Calculated properties

formula & symmetry & system & functional & remark & result \\
\hline
bare molybdenum(110) & - & reaction Mo(cht)(CO)3 → Mo(cht)(CO)2* + CO* (Mo(cht)(CO)3 = tricarbonyl(cycloheptatriene)molybdenum) at a full inhibitor layer of butylphosphonic acid (bound by BuPO3H2 → PC4H10O3* + ½ H2; 5.9 per nm²), 10 Pa gas pressure, 1.54 nm² cell & transition-state theory on rev-vdW-DF2//r2SCAN+rVV10 & not checked against measurements; a structure isn't fully relaxed; a surface atom is drawn up, over an unknown barrier; from a constrained structure, not a true saddle; with estimated vibrations & k$_{B}$ T² d ln k/dT for the reaction from the adsorbed state at 250 °C 5.87 eV; base-10 logarithm of the unimolecular rate constant from the adsorbed state in s⁻¹ at 250 °C -46.8; lg of the reactive collision probability at the surface at 250 °C -61.7 \\
zircon-type HfSiO$_{4}$ & - & $\mathrm{P_{i}}$ defect & r2SCAN with HSE06 band edges & a lower state may be missing; a further charge may be stable & highest thermodynamically stable charge state 5 e \\
amorphous InGaZnO4 of low density (4.75 g/cm³) & - & O atom (bonded to 3 In; 3.12 Å from the defect) at an O vacancy holding two H (charge 0; as two H on metals; the missing O was bonded to 2 In, 1 Ga and 1 Zn; nearest metals Zn at 2.0 Å, Ga at 2.4 Å, In at 2.5 Å, In at 2.5 Å and Ga at 3.3 Å) & r²SCAN & such values missed their lab check; a learned potential made the glass & C_Q (e²qQ/h) of ¹⁷O 5.10 MHz; quadrupolar asymmetry parameter η$_{Q}$ 0.54 \\
gaseous ZrF4(thf)⁺ & - & doublet, in loosely held pieces, cation of: tetrafluoro(tetrahydrofuran)zirconium & ωB97X-D3(BJ) & - & zero-point vibrational energy (ZPVE) 3.361 eV \\
AlN & - & $\mathrm{H_{i}}$-$\mathrm{C_{N}}$ pair, charge +1, spin 1/2, about Cs symmetry, nucleus: H with 1 C at 1.10 Å, part of the defect, 1.1 Å from the atom with the most spin & PBEsol on HSE06 geometries & - & isotropic hyperfine constant a of the ¹H nucleus -22.7 MHz; electron–nuclear dipolar coupling A$_{dip}$ of ¹H (A∥ = A$_{iso}$ + 2A_dip) -11.6 MHz; spin density integrated over the atom's Voronoi cell 0.046 electrons \\
4H-SiC & - & $\mathrm{O_{i}}$ defect, lowest-energy configuration for each charge state & HSE06 & not checked against measurements & lowest of the three principal elastic dipole components, charge +1, Fermi level pinned to the VBM (positive = lattice dilation) 6.2 eV; middle principal elastic dipole moment at charge +1, Fermi level at VBM (sign convention: positive expands the crystal) 9.7 eV; P$_{1}$ in the +1 charge state for E$_{F}$ = E$_{v}$ (elastic dipole principal values ordered P$_{1}$ ≥ P$_{2}$ ≥ P$_{3}$, positive for dilatation of the crystal) 27.5 eV \\
cubic NiAl & #221 & $\mathrm{Fe_{Al}}$ defect & PBEsol & - & m$_{loc}$(Fe defect), sign relative to the total moment of the cell 2.64 Bohr magnetons \\
surface step cyclo[C(CH$_{2}$CH$_{3}$)(SiH)CHCHCHCH]* → cyclo[C(CH$_{2}$CH$_{3}$)(Si)CHCHCHCH]* + H* on the Ni-terminated δ-Ni$_{2}$Si(100) surface, axes b < a < c & - & - & harmonic transition-state theory on r2SCAN+rVV10//rev-vdW-DF2 & the same calculation in rev-vdW-DF2 missed its lab check on barriers & log10 k$_{f}$(200 °C) in s⁻¹ 13.0; log10 k$_{f}$(300 °C) in s⁻¹ 13.0; log10 k$_{f}$(400 °C) in s⁻¹ 13.1; log10 k$_{b}$ (s⁻¹ per site, unit coverages) at 300 °C 11.1 \\
thermal ALD of TaSi$_{2}$ on Si-terminated TaSi$_{2}$(10-12) using Ta(N(CH$_{3}$)$_{2}$)5 followed by Si$_{3}$H$_{8}$ & - & doses: 10 Pa for 2 s then 100 Pa for 10 s, with 5 s purges & a mean-field microkinetic model on rev-vdW-DF2 (worse than guessing on published processes) & this model missed its lab check; the model has no sink for the precursor's carbon, so any that stays limits growth; saturation is unsure, as dense layers rebuild the surface; no growth of TaSi2, with solid SiC favoured; that may be false, as this functional puts deposition too far uphill; not yet steady & net Si deposition per ALD cycle at 400 °C 0.00 atoms/nm²; net Ta deposition per ALD cycle at 400 °C 0.00 atoms/nm² \\
ZnTe & F-43m & antiphase boundary on (110), after sliding sideways from the ideal structure, repeated every 30 Å & TASK on r2SCAN geometries & not checked against measurements & calculated BGN 1.602 eV; valence-band offset relative to the perfect crystal (positive when the edge is higher) 0.679 eV; conduction band offset relative to the perfect crystal (positive upward) -0.923 eV \\
antiparallel MoSe$_{2}$-on-WSe$_{2}$ heterobilayer with AbA BaB stacking & - & sites lettered from the bottom, anions in capitals, strained to a common lattice, doped by two symmetric gates, carriers at 300 K, atoms held fixed, steps are vacuum above minus below, each extrapolated to the plane midway between the outermost atoms & r2SCAN+rVV10 & this method missed its lab check & electrostatic potential step Δφ at a 2D electron density of 3×10¹³ cm⁻² -189.4 mV \\
monoclinic ZrO2 & P21/c & Cu on Zr's site & DD-RSH-CAM & - & shortest Cu–O bond length, q = -2 1.91 Å; copper displacement from the lattice site in the -2 charge state 0.65 Å; shortest Cu–O bond length, q = -3 2.03 Å; copper displacement from the lattice site in the -3 charge state 0.46 Å \\
hexagonal Pd$_{2}$Si & #189 & exchange of a host Si atom with a neighboring Si vacancy, Si(1b) → Si(1b) jump between equivalent sites, d = 3.5 Å, fractional displacement (0, 0, 1) & r²SCAN & not checked against measurements; the crystal distorts easily, so it may depend on the cell; may depend on the cell's size; another atom leaves its site on the way & migration energy E$_{m}$ 2.36 eV \\
Σ21 (541)[-111] symmetric tilt grain boundary in bcc W & - & - & PBEsol with spin–orbit coupling + Landauer transport & the same calculation in r2SCAN missed its lab check & RA 1.38 fΩ m²; mean electron reflection probability 51.4 %; Landauer–Büttiker conductance per unit area 0.3715 ×10¹⁵ S/m² \\
Si(111) with each topmost Si atom capped by a single H & - & band of the bend of SiH bonded to three Si (8 modes per cell) at the reacting site after the step Si-H* + Hf(NEtMe)4 → Si-Hf(NEtMe)3* + HNEtMe, cell covering 1.2 square nanometres & rev-vdW-DF2 & the product may have lower forms & harmonic band position averaged over modes with intensities as weights 602 cm^-1 \\
Mo5Si3 & I4/mcm & interstitial Mo & PBEsol + transition-state theory with r2SCAN vibrations & the same calculation in r2SCAN missed its lab check on diffusion in compounds; its lowest form is Mo on Si's site plus Si interstitial & base-10 logarithm of the point-defect diffusivity (cm²/s) at 300 °C for migration within the basal plane -13.5 \\
bare ruthenium(0001) & - & reaction [C7H5O]* + Ru(tmm)(CO)3 → [C7H5O]Ru(tmm)(CO)2* + CO (Ru(tmm)(CO)3 = tricarbonyl(trimethylenemethane)ruthenium) at a full inhibitor layer of benzaldehyde (bound by benzaldehyde → C7H5O* + ½ H2; 2.5 per nm²), 10 Pa gas pressure, 1.57 nm² cell & transition-state theory on rev-vdW-DF2//r2SCAN+rVV10 & not checked against measurements; with estimated vibrations & E$_{a}$ for desorption of the gaseous product (Arrhenius, 250 °C) 0.21 eV; log10 of the first-order rate constant for desorption of the gaseous product in s⁻¹ at 250 °C 12.6 \\
non-crystalline In–Ga–Zn oxide with [In]:[Ga]:[Zn] = 1:1:2 & - & In atom (bonded to 5 O; 3.65 Å from the defect) at interstitial H (charge +1; as a hydroxyl; nearest metals Zn at 2.3 Å, In at 2.6 Å, In at 2.8 Å, Ga at 2.8 Å and Zn at 3.3 Å) & r²SCAN & such values missed their lab check, which had only other elements; a learned potential made the glass & QCC C_Q for In-115 -238 MHz; quadrupolar asymmetry parameter η$_{Q}$ 0.80 \\
gaseous BMe2(PH3) & - & name: dimethyl(phosphine)boron & B2GP-PLYP-D3(BJ)//ωB97X-D3(BJ) & not checked against measurements & vertical ionization energy 5.95 eV; adiabatic ionisation potential (AIP) 5.46 eV; adiabatic electron affinity 0.28 eV; anion VDE 2.24 eV \\
gas-phase dissociation RuCp(SiH3)(CO)2 → RuCp(CO)2 + SiH3 & - & - & r2SCAN-D4//ωB97X-D3(BJ) & not checked against measurements & bond cleavage energy at 0 K 2.96 eV \\
anatase TiO2 with 1 In for Ti and 1 V for Ti in 8 formula units & - & lowest arrangement found, stress-free, space group Cmm2, the ideal anatase cell's axes a ≤ b, single domain at 0 K and fixed strain & PBEsol & the same calculation in r2SCAN+rVV10 missed its lab check; the cell is polar, so this may be a frozen ferroelectric's response & relative permittivity ε$_{r}$ in the a direction from the D–E chord between ±1 MV/cm 83.1; induced dipole moment per unit volume along a at 1 MV/cm 7.27 μC cm⁻²; a-axis stored energy density U at 1 MV/cm 3.06 J/cm³ \\
B4C & Cm & Si on C's site, on the 2a site with 6 B neighbours at a mean 1.74 Å & DD-RSH-CAM & a charge may not be stable & (0/-2) charge transition level above the VBM 3.92 eV; (0/-2) charge transition level below the CBM 0.10 eV \\
the gas-phase dissociation BMeBr2⁺ → BMeBr + Br⁺ & - & - & ωB97M-V//ωB97X-D3(BJ) & not checked against measurements & E$_{diss}$ at 0 K 6.03 eV \\
dimer-reconstructed Ge(100)-(2×1) surface with each dimer atom capped by one Cl & - & etch step (*Ge)2GeCl2 + Cl2(g) → (*Ge)GeCl3 + *GeCl (Cl2 breaking the Ge-Ge back bond; once the site has reacted with 1 Cl2), simulation cell with a 1.28 nm² cross-section parallel to the surface & r2SCAN+rVV10 & includes the strain of a crowded layer & length of the new Ge-Cl bond in the product (shorter of two) 2.16 Å; length of the new Ge-Cl bond in the product (longer of two) 2.23 Å \\